Computed values

formula	symmetry	system	theory	remark	result
orthorhombic Y2MnSe2S2	Imma, no. 74	-	GGA-PBEsol	-	largest atomic spin magnetic moment 4.221 Bohr magnetons; alloy formation enthalpy from the Fd-3m parent compounds Y2MnS4 and Y2MnSe4 3.553 meV atom⁻¹
SrMnTeO6	P312	-	GGA-PBEsol	-	largest atomic spin magnetic moment 2.491 Bohr magnetons
rhombohedral CdRhF6	R-3, no. 148	-	LDA	-	largest atomic spin magnetic moment 0.651 Bohr magnetons
cubic SrReF6	Fm-3m, no. 225	-	HISS	-	largest atomic spin magnetic moment 1.850 Bohr magnetons
monoclinic Na2UO3 (010)	C2/m, no. 12	15.3 Å film	GGA-PBEsol	-	largest atomic spin magnetic moment 1.526 Bohr magnetons
rhombohedral RbCrSe2 (11-20)	R3m, no. 160	7.6 Å film	r²SCAN	-	largest atomic spin magnetic moment 3.300 Bohr magnetons
Rh6CoPt2	-	film with its surfaces parallel to the (100) planes, about 11 Å thick (on the ordered crystal's own axes), with Ir for the outermost Rh	HSE	-	largest atomic spin magnetic moment 2.477 Bohr magnetons
monoclinic La2NiRuO6 (010)	P21/c, no. 14	11.3 Å film	HISS	-	largest atomic spin magnetic moment 1.756 Bohr magnetons
MoO3-II	P21/m	Bi substituting for Mo, 25% Bi	rVV10	doubtful: differences from other cells or methods may come from unequal k-meshes, smearings or other settings	largest atomic spin magnetic moment 0.750 Bohr magnetons
zircon-type holmium orthovanadate	-	-	v2-sregTM	-	largest atomic spin magnetic moment 3.915 Bohr magnetons
SrRuOsO6	P312	(11-20) surface, 5.3 Å film	mBEEF	-	largest atomic spin magnetic moment 0.401 Bohr magnetons
rhombohedral Na3SmBr6 (11-20)	R-3, no. 148	3.7 Å film	PBEsol+SOC	-	largest atomic spin magnetic moment 5.099 Bohr magnetons; largest single-atom μ_orb (magnitude) 2.082 Bohr magnetons